Simulation summary

Zn3CoO4 (Pm, monoclinic), B at the Zn position (site 3 of 3), substitution level 1/12 | PBEsol | substitution energy -0.84 eV
ordered Ba0.5Sr0.5Si2 (P2/m, monoclinic), La at the Ba position, substitution level 1/4 | r2SCAN (remark: doubtful: it includes the strain energy of another functional's geometry) | substitution energy -0.39 eV
CuPdSi2Ge2 (R3m, rhombohedral), In at the Si position (10-fold site), substitution level 1/8 | PET-MAD-S 1.6 (machine-learned potential) | substitution energy -0.57 eV
HfZrN2 (P4/mmm), Ta substituting for Zr, under -0.8% of biaxial strain in the (001) plane, 1 in 8 | LDA (remark: doubtful: it includes the strain energy of another functional's geometry) | substitution energy 1.69 eV
Al2Ga4P5N (C2, monoclinic), Si at the Al position, substitution level 1/6 | PET-OMAD-S (machine-learned potential) | substitution energy 0.72 eV
NaNbS2 (P63/mmc), Mg substituting for Na, 1 in 8 | r2SCAN | substitution energy 1.42 eV
ordered Ge0.5Si0.5O2 (P2_1/c, monoclinic), Bi at the Ge position, substitution level 1/8 | r2SCAN+rVV10 (remark: doubtful: it includes the strain energy of another functional's geometry) | substitution energy 5.62 eV
beta-Li3PO4, Si at the P position, substitution level 1/4 | PET-OMat-S (machine-learned potential) | substitution energy 1.74 eV